Simulation summary

At the r2SCAN+rVV10 level, an O atom (in Cl2MoO; bonded to Mo) of the adsorbed product of the step O-H* + O-MoOCl3* → (O)2MoOCl2* + HCl (earlier: MoOCl4 binds at O-H and loses Cl as HCl) on amorphous SiO2 with 4.1 OH per nm² (coverage 0.69 per nm²) (remark: one small patch, and a learned potential made the glass; the surface is metastable, as it has a lower form; the product may have lower forms) shows an oxygen–molybdenum bond length of 1.66 angstrom and a height h above the top non-H atom of the adsorbate-free slab of 1.7 angstrom. At the HSE06 on r2SCAN geometries level, a Ga atom (bonded to 5 O at 1.82 to 2.09 Å) in amorphous indium gallium zinc oxide with an atomic ratio of In:Ga:Zn = 1:3:6 (no defects, quench #2) (remark: such values missed their lab check; a learned potential made the glass) shows a nuclear quadrupole coupling constant C_Q of ⁷¹Ga of -23.5 MHz. At the LAK on r2SCAN geometries level, an O atom (bonded to 2 In, 1 Ga and 1 Zn; to 1 In, 1 Ga and 1 Zn without the defect; 2.42 Å from the defect) at an O vacancy holding one H (charge +1; as H on metal; the missing O was bonded to 1 In, 2 Ga and 1 Zn; nearest metals Zn at 1.9 Å, In at 2.0 Å, Ga at 2.4 Å, Ga at 2.9 Å and Ga at 3.2 Å) in amorphous indium gallium zinc oxide with an atomic ratio of In:Ga:Zn = 1:2:1 (remark: such values missed their lab check; a learned potential made the glass; includes a lasting rearrangement of the glass) shows a ¹⁷O quadrupole coupling constant (C_Q) of -2.60 MHz. According to PBE0-D3(BJ)//ωB97X-D3(BJ), the gas-phase dissociative ionization e⁻ + AsF2Cl → AsFCl + F⁺ + 2 e⁻ (remark: not checked against measurements) has a minimum energy thermochemically required for the reaction at 0 K of 22.03 eV.